Simulation summary

[EAM (force field)] face-centered cubic aluminum: incompressibility = 78 GPa [experiment: bulk modulus = 72 GPa (approximate value)]